Simulation summary

Calculations on the gas-phase dissociative electron attachment e⁻ + MoCp2(OH)2 → MoCp2(OH) + OH⁻ with ωB97M-V//ωB97X-D3(BJ) (remark: not checked against measurements) yield a minimum energy thermochemically required for the reaction at 0 K of 1.16 eV.

Calculations on the gas-phase dissociative ionization e⁻ + Ga(vinyl) → Ga⁺ + C2H3 + 2 e⁻ with r²SCAN-D4//ωB97X-D3(BJ) (remark: not checked against measurements) yield a minimum energy thermochemically required for the reaction at 0 K of 9.02 eV.

Calculations on As-for-Si substitution at the Σ5 (310)[001] STGB of fluorite NiSi2 (Si-site substitution, d = 1.2 Å from the GB plane, GB area per solute 0.92 nm²) with r²SCAN (remark: not checked against measurements) yield a segregation energy E_seg (zero: solute substituting in bulk NiSi2, negative: bound) of -0.40 eV.

With r²SCAN+rVV10, we obtain for free-standing HfO2(111) (cubic P-43m parent phase, thickness of 4 cation layers) (unpassivated, symmetry enforced) (remark: not checked against measurements; keeps its phase only while its symmetry is held) a mean bond distance from O to its 3 nearest-neighbor cations at the surface where the vacuum level is higher of 2.21 Å, an average Bader charge of 3-fold cation-coordinated oxygen at the higher-vacuum-level surface of -1.35 e, a mean bond distance from O to its 4 nearest-neighbor cations at the surface where the vacuum level is higher of 2.18 Å and an average Bader charge of 4-fold cation-coordinated oxygen at the higher-vacuum-level surface of -1.34 e.